Simulation summary

When sodium zinc antimonide (NaZnSb) (P4/nmm, #129) (+2% (001) biaxial strain, out-of-plane dimension fixed) is calculated with PW91, the density of electronic states g(E) within roughly 0.2 eV on either side of the Fermi level is 0.131 states/eV per atom.
When SrCaTe$_2$ (P4/mmm, #123) is calculated with revPBE+D3(BJ), the energy of mixing ΔE$_{mix}$ (reference states: SrTe and CaTe, both in space group Fm$\bar{3}$m) is 24.88 meV per atom.
When cubic niobium-three-tin (+1% (001) biaxial strain) is calculated with PBEsol, the theoretical E$_g$ is 0.00 eV. In experiments on unstrained Nb3Sn (A15, Pm-3n), the band gap is 0 eV (a metal, no gap).
We ran LDA on GaBP2 (P3m1) (+2.4% biaxial strain in the (0001) plane) and found that its atomic volume is 16.1 Å3/atom.
We ran PBE on Ta$_3$HfC$_4$ (P4/mmm, #123) and found that its density of electronic states g(E) within roughly 0.2 eV on either side of the Fermi level is 0.307 states/eV per atom.
When zinc-blende GaP (F-43m) (+1% biaxial strain in the (001) plane) is calculated with HSE06@PBE, the theoretical E$_g$ is 2.07 eV. When unstrained GaP (F-43m) is measured, the band gap is 2.2 eV.
When Al$_2$AsSb (P$\bar{4}$m2, #115) is calculated with PBE, the CBM effective mass is 0.15 m0.
We ran PET-OMat-S (machine-learned potential) on TiRhCoAl (P4mm) and found that its bulk modulus B$_0$ is 171 GPa.